orthorhombic In4 Rh2 Sc5 (space group Pbam), r2SCAN-optimized geometry with lattice parameters c < a < b / DFT-HSE06 / mean Fermi velocity 5.40 ×10⁵ m/s
orthorhombic B2 Co1 Mo2 (space group Immm), crystal structure from r²SCAN, cell edges a, b, c in order of increasing length / DFT-r2SCAN / mean Fermi velocity 3.84 ×10⁵ m/s
L12 TiPt3 (space group Pm-3m), geometry optimized at the r²SCAN level / DFT-HSE06 / mean Fermi velocity 6.48 ×10⁵ m/s
hexagonal B2 Lu1 Ru3 (space group P6/mmm), geometry optimized at the r²SCAN level / DFT-HSE06 / mean Fermi velocity 4.99 ×10⁵ m/s
Cu3SbSe4 (space group I-42m), r2SCAN structure / DFT-HSE06 (remark: its Fermi surface is small, so slight doping could change this greatly) / mean Fermi velocity 2.71 ×10⁵ m/s
tetragonal Hg1 P1 Pt5 (space group P4/mmm), geometry optimized at the r²SCAN level / DFT-HSE06 / mean Fermi velocity 7.72 ×10⁵ m/s
cubic Al2 Li1 Rh1 (space group Fm-3m), geometry optimized at the r²SCAN level / DFT-HSE06 / mean Fermi velocity 10.6 ×10⁵ m/s
hexagonal As1 Sb3 Zr5 (space group P63/mcm), geometry optimized at the r²SCAN level / DFT-r2SCAN / mean Fermi velocity 3.85 ×10⁵ m/s
trigonal Al2 Ca1 Ge2 (space group P-3m1), geometry optimized at the r²SCAN level / DFT-r2SCAN (remark: its Fermi surface is small, so slight doping could change this greatly) / mean Fermi velocity 3.79 ×10⁵ m/s
β-ZrSi (space group Cmcm), r2SCAN structure, axes c < a < b / r2SCAN with spin–orbit coupling / mean Fermi velocity 6.32 ×10⁵ m/s
TiSb2 (space group I4/mcm), r2SCAN structure / DFT-r2SCAN / mean Fermi velocity 3.87 ×10⁵ m/s
1T-HfTe2, geometry optimized at the r²SCAN level / LAK (remark: without dispersion, so weakly bound layers or chains may lie too far apart; its Fermi surface is small, so slight doping could change this greatly; it has a gap, or nearly one, in some functional, so may be no metal; the lattice has imaginary phonons at 295 K in one or more functionals) / mean Fermi velocity 2.95 ×10⁵ m/s
AlB2-type TaB2 (space group P6/mmm), r2SCAN structure / DFT-PBEsol / mean Fermi velocity 9.78 ×10⁵ m/s
tetragonal Be12 Ta1 (space group I4/mmm), geometry optimized at the r²SCAN level / r2SCAN with spin–orbit coupling / mean Fermi velocity 7.31 ×10⁵ m/s
monoclinic Au2 Ba1 Sb2 (space group P21/m), DFT-r2SCAN optimised structure, b0 < a0 < c0 / LAK (remark: without dispersion, so weakly bound layers or chains may lie too far apart) / mean Fermi velocity 7.43 ×10⁵ m/s
tetragonal As1 Ti1 Zr1 (space group I4/mmm), geometry optimized at the r²SCAN level / LAK / mean Fermi velocity 4.58 ×10⁵ m/s
hexagonal P7 Ru12 Sc2 (space group P-6), geometry optimized at the r²SCAN level / LAK / mean Fermi velocity 2.45 ×10⁵ m/s
CaAuBi (space group F-43m), r2SCAN structure / r2SCAN with spin–orbit coupling (remark: without dispersion, so weakly bound layers or chains may lie too far apart) / mean Fermi velocity 6.28 ×10⁵ m/s
Li2La2Si3 (space group Cmcm), r2SCAN structure, axes a < c < b / LAK / mean Fermi velocity 4.31 ×10⁵ m/s
cubic As6 Ir7 Mg4 (space group Im-3m), geometry optimized at the r²SCAN level / DFT-HSE06 / mean Fermi velocity 4.43 ×10⁵ m/s
cubic In1 Li2 Rh1 (space group F-43m), geometry optimized at the r²SCAN level / r2SCAN with spin–orbit coupling / mean Fermi velocity 8.34 ×10⁵ m/s
NaCl-type SnAs, geometry optimized at the r²SCAN level / DFT-r2SCAN / mean Fermi velocity 15.2 ×10⁵ m/s
hexagonal Hg1 Pb1 Sr1 (space group P63mc), geometry optimized at the r²SCAN level / DFT-PBEsol / mean Fermi velocity 5.60 ×10⁵ m/s
tetragonal B4 Y1 (space group P4/mbm), geometry optimized at the r²SCAN level / DFT-HSE06 / mean Fermi velocity 7.64 ×10⁵ m/s
Lu4PdGa12 (space group Im-3m), r2SCAN structure / DFT-PBEsol / mean Fermi velocity 7.11 ×10⁵ m/s
Sc3RhC4 (space group Immm), r2SCAN structure, axes a < b < c / r2SCAN with spin–orbit coupling (remark: the lattice has imaginary phonons at 295 K in one or more functionals) / mean Fermi velocity 4.51 ×10⁵ m/s
B2 RuAl, geometry optimized at the r²SCAN level / DFT-PBEsol / mean Fermi velocity 6.96 ×10⁵ m/s
orthorhombic Ge4 Ni4 Sc3 (space group Immm), crystal structure from r²SCAN, cell edges a, b, c in order of increasing length / DFT-PBEsol / mean Fermi velocity 3.08 ×10⁵ m/s
hexagonal Ca1 Li1 Pb1 (space group P-6m2), geometry optimized at the r²SCAN level / DFT-PBEsol / mean Fermi velocity 4.56 ×10⁵ m/s
monoclinic Ni4B3, DFT-r2SCAN optimised structure, b0 < a0 < c0 / DFT-PBEsol / mean Fermi velocity 2.87 ×10⁵ m/s
orthorhombic Pd1 Y1 (space group Cmcm), at the r2SCAN equilibrium geometry, lattice constants ordered a < c < b / DFT-r2SCAN / mean Fermi velocity 5.77 ×10⁵ m/s
high-temperature LaIr2Si2, geometry optimized at the r²SCAN level / DFT-HSE06 / mean Fermi velocity 5.50 ×10⁵ m/s